formula; space group; system; functional; result
orthorhombic Ca2SrTe3; Immm; calcium on the strontium site (Ca_Sr), defect formation energy minimized over growth conditions; r2SCAN+rVV10 with HSE06 band edges; "formation energy with Fermi level at valence band top (charge +2) 0.86 eV; formation energy with Fermi level at valence band top (charge +1) 0.30 eV; formation energy with Fermi level at valence band top (charge 0) -0.06 eV"
rock-salt lithium bromide; -; migration of the lithium vacancy, 1- charge state; RPA+ on r2SCAN's orbitals; migration barrier (one hop, over the shortest distance, 3.87 Å) 0.37 eV
rhombohedral ScSb3Te6; R-3m; magnesium-on-scandium substitution (Mg_Sc); HSE; "transition level above valence band (0/-1) 0.00 eV; transition level below conduction band (0/-1) 1.02 eV"
orthorhombic potassium barium phosphate(001) surface; Pnma; top layer Ba, then 2 O, from the bulk band edges; HSE; ionization potential 5.47 eV
monoclinic V3Mg2O8(110) surface; C2/m; top layer O, then O and MgV; r2SCAN+U; surface energy 0.95 J/m²
Y0.133In0.867N; P63mc; statistically disordered mixed crystal; r²SCAN; volume 15.9 Å³ per atom
triclinic aluminium vanadate; P-1; chromium-on-vanadium substitution (Cr_V), lattice site 2i, frac. coords [0.48, 0.2, 0.38]; r2SCAN with HSE06 band edges; "unpaired electrons (charge +1) 0.00; unpaired electrons (charge 0) 1; unpaired electrons (charge -1) 2"
C14 Re2Nd(0001) surface; -; top layer Re, then Nd; r²SCAN; work function 2.77 eV